LAK on r2SCAN geometries predicts that an O atom (bonded to 1 In, 1 Ga and 1 Zn; to 1 In, 1 Ga and 2 Zn without the defect; 2.73 Å from the defect) at an O vacancy (charge +2; the missing O was bonded to 2 In and 1 Ga; nearest metals In at 2.4 Å, In at 2.5 Å, Ga at 2.9 Å, Ga at 3.0 Å and Zn at 3.1 Å) in low-density a-InGaZnO<sub>4</sub> model with ρ = 5.53 g·cm⁻³ (remark: such values missed their lab check; a learned potential made the glass) has a ¹⁷O NMR quadrupolar coupling parameter C_Q of 4.40 MHz.
HSE06 on r2SCAN geometries predicts that an O atom (bonded to 2 Ga and 2 Zn at 1.96 to 2.13 Å) in amorphous Ga-Zn-O with Ga:Zn = 2:1 (melt-quench model no. 2, without defects) (remark: such values missed their lab check; a learned potential made the glass) has a ¹⁷O NMR quadrupolar coupling parameter C_Q of -3.03 MHz.
r2SCAN predicts that an O atom (bonded to 4 Zn; 3.87 Å from the defect) at interstitial H (charge +1; as a hydroxyl; nearest metals Zn at 2.5 Å, Zn at 2.5 Å, Zn at 2.5 Å, Zn at 2.6 Å and Zn at 2.7 Å) in amorphous In-Zn oxide (In:Zn = 1:3) (remark: such values missed their lab check; a learned potential made the glass) has a ¹⁷O NMR quadrupolar coupling parameter C_Q of 3.99 MHz and a η (EFG) of 0.04.
HSE06 on r2SCAN geometries gives an O atom (bonded to 3 In and 1 Ga; 3.58 Å from the defect) at interstitial H (charge -1; as a hydroxyl; nearest metals In at 2.7 Å, In at 2.8 Å, In at 2.9 Å, Ga at 2.9 Å and Ga at 2.9 Å) in amorphous In-Ga-Zn-O (In:Ga:Zn = 2:1:1) (remark: such values missed their lab check; a learned potential made the glass; metals trap two of the electrons, and in HSE06 such forms are almost never as stable as charge +1; includes a lasting rearrangement of the glass) a ¹⁷O NMR quadrupolar coupling parameter C_Q of 1.98 MHz.
LAK on r2SCAN geometries gives an O atom (bonded to 1 Ga and 3 Zn; 2.61 Å from the defect) at interstitial H (charge -1; as H on metal; nearest metals Ga at 1.6 Å, Zn at 1.9 Å, Zn at 2.3 Å, In at 3.0 Å and Zn at 3.2 Å) in amorphous In-Ga-Zn-O (In:Ga:Zn = 1:1:2) (remark: such values missed their lab check; a learned potential made the glass; usually not the lowest form at this charge; includes a lasting rearrangement of the glass) a ¹⁷O NMR quadrupolar coupling parameter C_Q of -4.17 MHz.
HSE06 on r2SCAN geometries gives an O atom (bonded to 3 In; 3.07 Å from the defect) at an O vacancy holding two H (charge 0; as two H on metals; the missing O was bonded to 2 In, 1 Ga and 1 Zn; nearest metals Zn at 1.9 Å, Ga at 2.1 Å, In at 2.5 Å, In at 3.1 Å and In at 3.6 Å) in amorphous In-Ga-Zn-O (In:Ga:Zn = 3:2:1) (remark: such values missed their lab check; a learned potential made the glass) a ¹⁷O NMR quadrupolar coupling parameter C_Q of 4.81 MHz.
HSE06 on r2SCAN geometries predicts that an O atom (bonded to 1 In and 2 Ga; 3.18 Å from the defect) at interstitial H (charge +1; as a hydroxyl; nearest metals Ga at 2.4 Å, In at 2.5 Å, Ga at 2.5 Å, In at 2.6 Å and In at 3.3 Å) in amorphous In-Ga-O with In:Ga = 3:1 (remark: such values missed their lab check; a learned potential made the glass) has a ¹⁷O NMR quadrupolar coupling parameter C_Q of 5.37 MHz.
HSE06 on r2SCAN geometries gives an O atom (bonded to 2 In, 1 Ga and 1 Zn; 2.59 Å from the defect) at an O vacancy holding one H (charge -1; as H on metal; the missing O was bonded to 3 In and 1 Ga; nearest metals Ga at 1.7 Å, In at 2.4 Å, In at 2.6 Å, In at 2.9 Å and In at 3.4 Å) in amorphous In-Ga-Zn-O (In:Ga:Zn = 3:1:1) (remark: such values missed their lab check; a learned potential made the glass; it may ionize in a larger cell; metals trap two of the electrons, and in HSE06 such forms are almost never as stable as charge +1; includes a lasting rearrangement of the glass) a ¹⁷O NMR quadrupolar coupling parameter C_Q of 2.33 MHz.
LAK on r2SCAN geometries predicts that an O atom (bonded to 4 Zn; 2.92 Å from the defect) at interstitial H (charge +1; as a hydroxyl; nearest metals Zn at 2.5 Å, In at 2.6 Å, In at 2.6 Å, Zn at 2.6 Å and Zn at 2.9 Å) in amorphous In-Zn-O with In:Zn = 1:1 (remark: such values missed their lab check; a learned potential made the glass; includes a lasting rearrangement of the glass) has a ¹⁷O NMR quadrupolar coupling parameter C_Q of -1.26 MHz.
r2SCAN gives an O atom (bonded to 3 In and 1 Zn; to 3 In without the defect; 3.64 Å from the defect) at interstitial H (charge -1; as a hydroxyl; nearest metals In at 2.4 Å, In at 2.6 Å, In at 2.6 Å, In at 2.9 Å and In at 3.0 Å) in amorphous In-Zn oxide (In:Zn = 5:1) (remark: such values missed their lab check; a learned potential made the glass; it may ionize in a larger cell; metals trap two of the electrons, and in HSE06 such forms are almost never as stable as charge +1; includes a lasting rearrangement of the glass) a ¹⁷O NMR quadrupolar coupling parameter C_Q of 3.44 MHz and a η (EFG) of 0.24.
r2SCAN with semicore states predicts that an O atom (bonded to 4 In at 2.10 to 2.24 Å) in amorphous In-Ga-Zn-O (In:Ga:Zn = 3:1:2) (melt-quench model no. 4, without defects) (remark: such values missed their lab check; a learned potential made the glass; the sign means little, as η is near 1) has a ¹⁷O NMR quadrupolar coupling parameter C_Q of -1.61 MHz.
LAK on r2SCAN geometries gives an O atom (bonded to 2 Ga and 1 Zn; to 1 In, 2 Ga and 1 Zn without the defect; 1.89 Å from the defect) at an O vacancy (charge +2; the missing O was bonded to 2 Ga and 1 Zn; nearest metals Zn at 2.2 Å, Ga at 2.3 Å, Ga at 2.3 Å, Ga at 3.0 Å and Ga at 3.2 Å) in amorphous In-Ga-Zn oxide (In:Ga:Zn = 1:2:1) (remark: such values missed their lab check; a learned potential made the glass) a ¹⁷O NMR quadrupolar coupling parameter C_Q of 3.92 MHz.